Computed values

transition-state theory on optB88-vdW//r²SCAN+rVV10 gives bis(ethylcyclopentadienyl)ruthenium adsorbed on a full inhibitor layer of bis(dimethylamino)dimethylsilane (bound by SiMe2(NMe2)2 + H* → SiC4H12N* + C2H7N; 2.3 per nm²), less one molecule per cell, on hydroxylated m-ZrO2(-111) slab carrying 4.5 bridging OH per nm² (1.33 nm² cell) (remark: not checked against measurements; with estimated vibrations) an Arrhenius E_des for intact molecular desorption at 250 °C of 1.28 eV, a log10(k_des/s⁻¹) for molecular desorption at 150 °C of 2.9, a log10(k_des/s⁻¹) for molecular desorption at 250 °C of 5.9 and a log10(k_des/s⁻¹) for molecular desorption at 350 °C of 7.8.
ωB97M-V//ωB97X-D3(BJ) gives the gas-phase dissociative electron attachment e⁻ + CrO2F → CrOF + O⁻ (remark: not checked against measurements; unsure, as CCSD(T) disagrees) a thermochemical threshold at 0 K of 2.77 eV.
rev-vdW-DF2 predicts that Ru(tmm)(CO)2 adsorbed on Ru(10-11) (tmm: trimethylenemethane) has a net Bader charge of the adsorbate of -1.10 e, a ΔΦ upon adsorption (1 adsorbate per 0.93 nm²) of -0.23 eV and a wavenumber of the stiffest harmonic adsorbate mode of 3022 cm⁻¹.
PBEsol + defect scattering theory predicts that chlorine displaced off-center from the aluminum lattice site in Pt2Al3 (P-3m1, no. 164) (the 2d Al site) (remark: not checked against measurements) has an orientationally averaged specific residual resistivity (dilute limit) of 32.7 μΩ cm per at.%.
LAK on r²SCAN geometries gives an O atom (bonded to 3 Zn at 1.88 to 1.96 Å) in amorphous In-Zn mixed oxide with a molar In-to-Zn ratio of 1:3 (defect-free, quenched sample 1) (remark: such values missed their lab check; a learned potential made the glass; the sign means little, as η is near 1) an oxygen-17 quadrupolar coupling C_Q of -3.58 MHz.
optB88-vdW//rev-vdW-DF2 predicts that adsorbed SiI3CH3 on Si-terminated TaSi2(10-12) (remark: the same calculation in rev-vdW-DF2 missed its lab check on binding energies) has a Gibbs free energy change on adsorption (harmonic) at 200 °C and 10 Pa of 0.62 eV, a Gibbs free energy change on adsorption (harmonic) at 300 °C and 10 Pa of 0.89 eV and a Gibbs free energy change on adsorption (harmonic) at 400 °C and 10 Pa of 1.15 eV.
r²SCAN+rVV10 gives Pbcn-phase Hf0.5Zr0.5O2 with Gd and Ta substituting 6.25% and 6.25% of the cations, respectively (stress-free, one quasi-random Hf14Zr14Gd2Ta2O64 cell) an effective number of nearest neighbors of Gd of 5.9, an average bond length of Gd of 2.266 angstrom, an effective number of nearest neighbors of Hf of 5.7, an average bond length of Hf of 2.080 angstrom, an effective number of nearest neighbors of Zr of 5.7 and an average bond length of Zr of 2.095 angstrom.
optB88-vdW//rev-vdW-DF2 predicts that the reaction HI* + F* → HF* + I* on W(110) (remark: not checked against measurements) has a ΔE_r (each adsorbed species calculated separately) of -0.73 eV.
DFT-PBEsol predicts that the bcc Mo(001) / Ni-terminated CsCl-type NiAl(001) junction (listed from the bottom up, matched at 4:5 surface cells, strained by up to 0.8%, each crystal's close-packed rows turned from the last one's by 27°) (remark: the same calculation in r2SCAN missed its lab check; an idealized interface) has a W_ad (NiAl on Mo) of 4.40 J/m².
r²SCAN+rVV10 predicts that H2O2/Si(100)-(2×1)-Cl (one Cl bonded to each dimer atom) (coverage 0.85 per nm², intact) (remark: at best metastable, as a reacted form is lower in r2SCAN+rVV10) has a surface deformation energy of 0.25 eV, an adsorbate deformation energy of 0.06 eV, an interaction energy between the deformed adsorbate and the deformed surface of -0.57 eV, a nonlocal dispersion contribution to the adsorption energy of -0.25 eV, a ΔZPE of adsorption of 0.06 eV and a maximum adsorbate vibrational wavenumber (harmonic approximation) of 3542 cm⁻¹.
r²SCAN+rVV10 gives wurtzite GaN with 8.33% of the anions replaced by As (stress-free, Ga48N44As4 cell, uniform polarization reversal through the layered hexagonal structure) (remark: this method missed its lab check; real films switch at far lower fields) an intrinsic switching field from the maximum slope of the energy path, forward of 39.4 MV/cm and a backward intrinsic coercive field (maximum-slope estimate from the switching path) of 39.4 MV/cm.
HSE06 (partly with r²SCAN force constants) + T-matrix and Boltzmann transport gives Si on Ga's site in ZnInGaO4 (R3m) (ordered model, charge +1, no free-carrier scattering, 1e20 defects/cm³) (remark: the same calculation in r2SCAN missed its lab check on dopants that give free carriers; the defect's scattering is probably a little low; the real, disordered material conducts heat much less well) a ⟨τ_ph-def⁻¹⟩ at 0.5 THz (IFC perturbation only) of 0.0028 ns⁻¹, a ⟨τ_ph-def⁻¹⟩ at 1 THz (IFC perturbation only) of 0.040 ns⁻¹, a ⟨τ_ph-def⁻¹⟩ at 1.5 THz (IFC perturbation only) of 0.19 ns⁻¹, a ⟨τ_ph-def⁻¹⟩ at 2 THz (IFC perturbation only) of 0.79 ns⁻¹, a ⟨τ_ph-def⁻¹⟩ at 3 THz (IFC perturbation only) of 24 ns⁻¹ and a ⟨τ_ph-def⁻¹⟩ at 4 THz (IFC perturbation only) of 9.6 ns⁻¹.
r²SCAN+rVV10 predicts that the etch step (*O)SiF3 + H2S(g) → *OH + SiF3(SH)(g) (H2S breaking the last Si-O back bond; once the site has reacted with 2 HF) on hydroxylated α-cristobalite SiO2(101) (4.9 OH/nm², single silanols) (1.63 nm² cell) has a zero-point contribution to the activation barrier measured from the adsorbed reactant of -0.06 eV, a zero-point correction to the barrier measured from the separated reactants of 0.01 eV, a ΔZPE_ads (before reaction) of 0.07 eV and a change in zero-point energy from isolated reactants to isolated products of 0.10 eV.
r²SCAN+rVV10 gives SiPh(OMe)3 adsorbed on bare β-Mo2N(001) (coverage 0.69 per nm², intact) (remark: this method missed its lab check; the surface is metastable, as it has a lower form) an adsorption energy (negative if bound) of -4.51 eV.
HSE06 on r²SCAN geometries predicts that a Zn atom (neighbours O at 1.89, 1.90, 2.02 and 2.02 Å; nearest metal Ga at 2.88 Å; 2.48 Å from the defect) at interstitial H (charge +1; as a hydroxyl; nearest metals Zn at 2.5 Å, Zn at 2.5 Å, In at 2.7 Å, Zn at 2.7 Å and In at 3.0 Å) in amorphous In-Ga-Zn-O (In:Ga:Zn = 2:1:3) (remark: such values missed their lab check; a learned potential made the glass) has a C_Q (e²qQ/h) of ⁶⁷Zn of -24.8 MHz and a quadrupole asymmetry parameter η of 0.27.
r²SCAN+rVV10 gives (0001)-oriented wurtzite GaN between short-circuited nitrogen-terminated HfN(111) electrodes (8 cation planes thick, rock-salt HfN strained to fit the film, abrupt single-domain model) (remark: the same calculation in HSE06 missed its lab check; an electrode reconstructed; sensitive to the k-mesh; a band edge is near the Fermi level in r2SCAN+rVV10, so carriers may spill into the film; in GaN, electron barriers came out too high and hole barriers too low) a conduction-band offset from the electrode Fermi level (P away from the interface) of 0.03 eV, an electron barrier height for polarization directed toward the interface of 0.41 eV, a hole injection barrier at the electrode from which the polarization points away of 2.28 eV and a p-type SBH (polarization into the interface) of 1.90 eV.
one-shot HSE06 on r²SCAN+rVV10 orbitals and geometries predicts that a free-standing Hf0.5Zr0.5O2 slab (parent phase: polar orthorhombic Pca21, orientation: (010), cation layers: 6) (polar axis c, Hf and Zr in alternate planes, 2×1 cell, bare) (remark: not checked against measurements) has a specific surface energy (mean of both faces) of 1.60 J/m², an E − E(bulk monoclinic P21/c) of 508.9 meV per cation and an energy of the parent bulk crystal relative to the bulk monoclinic (P21/c) phase of 66.1 meV per cation.
HSE06 (partly with r²SCAN force constants) + T-matrix and Boltzmann transport predicts that substitutional Ca on the In site in InP (charge -1, no free-carrier scattering, 1e20 defects/cm³) (remark: the same calculation in r2SCAN missed its lab check on dopants that give free carriers; the defect's scattering is probably a little low) has a mean defect-induced phonon scattering rate at 0.5 THz of 0.13 ns⁻¹, a mean defect-induced phonon scattering rate at 1 THz of 3.1 ns⁻¹, a mean defect-induced phonon scattering rate at 1.5 THz of 38 ns⁻¹, a mean defect-induced phonon scattering rate at 2 THz of 53 ns⁻¹ and a mean defect-induced phonon scattering rate at 3 THz of 26 ns⁻¹.
CCSD(T)//ωB97X-D3(BJ) gives H⁻ production by DEA to gas-phase SeH(NCO) with Se(NCO) as the neutral fragment (remark: not checked against measurements) a thermochemical threshold at 0 K of 2.29 eV.
HSE06 (relaxed in HSE06) predicts that vacant O site in amorphous In–Ga–Zn oxide (In:Ga:Zn = 3:1:2) (168-atom sample no. 1, Fermi level at the conduction band minimum, against ½O2) (remark: a learned potential made the glass; not checked against measurements; corrected for the glass's own relaxation) has a formation energy of the most stable site plus percolation barrier for migration, charge +2 of 2.52 eV.
binary-encounter-Bethe (BEB) theory on Hartree-Fock orbitals with an ωB97M-V threshold gives gaseous GaMe(NMe3) (name: methyl(trimethylamine)gallium) (remark: not checked against measurements) a total electron impact ionisation cross-section at 8 eV of 0.444 Å², a total electron impact ionisation cross-section at 10 eV of 1.21 Å², a total electron impact ionisation cross-section at 12 eV of 2.00 Å², a total electron impact ionisation cross-section at 15 eV of 3.41 Å², a total electron impact ionisation cross-section at 20 eV of 6.94 Å² and a total electron impact ionisation cross-section at 30 eV of 12.1 Å².
scalar-relativistic CCSD(T) predicts that the Te–Ba pair (neutral atoms, isolated) (lowest electronic state found, spin-unrestricted) (remark: unlike r2SCAN's) has a difference between the numbers of majority- and minority-spin electrons at 0.6 Å of 4 and a difference between the numbers of majority- and minority-spin electrons at 1.6 Å of 0.00.
DFT-r2SCAN gives the H interstitial in Ag (Fm-3m, no. 225) (under 1 bar of H2, if no compound forms) a log₁₀ c_eq (dissolved H atoms per host atom, T = 100 °C) of -11.8, a log₁₀ c_eq (dissolved H atoms per host atom, T = 400 °C) of -7.8 and a log₁₀ c_eq (dissolved H atoms per host atom, T = 800 °C) of -5.8.
B2GP-PLYP-D3(BJ)//ωB97X-D3(BJ) predicts that the gas-phase dissociation Se(NEtMe)(OH) → Se(NEtMe) + OH (remark: not checked against measurements) has a ΔE_diss(0 K) of 2.51 eV.